First-principles data

the oxygen vacancy complexed with hydrogen in the vicinity of the interface of amorphous Al2O3 with bixbyite-type In2O3(001) (at a depth of 5.2 Å in amorphous Al2O3 from interface 1) was studied in r2SCAN meta-GGA (remark: one site in one model; a nearby site is lower; a lower state of another sort isn't counted; a lower structure may be missing; the passivant doesn't stay bonded at the defect; binding against interstitial H probably comes from the glass's unlike sites, not an attraction; includes a wider rearrangement of the stack; not checked against measurements), where its binding energy (positive if bound) relative to interstitial H 4.9 Å into the amorphous Al2O3 (Fermi level at mid-gap of bixbyite In2O3) equals 3.71 eV.
the reaction Ni(Me-amd)* + H* → Ni* + HMe-amd* on Ni(111) (HMe-amd: N,N'-dimethylacetamidine, Me-amd: N,N'-dimethylacetamidinate) was studied in harmonic transition-state theory on rev-vdW-DF2 (remark: this method missed its lab check on barriers), where its common logarithm of the rate constant of the forward reaction in s⁻¹ per site, at 200 °C and unit coverages equals 1.4, its common logarithm of the rate constant of the forward reaction in s⁻¹ per site, at 300 °C and unit coverages equals 3.6, its common logarithm of the rate constant of the forward reaction in s⁻¹ per site, at 400 °C and unit coverages equals 5.2 and its log10 of the reverse reaction rate per site in s⁻¹ at unit coverages and 300 °C equals 9.5.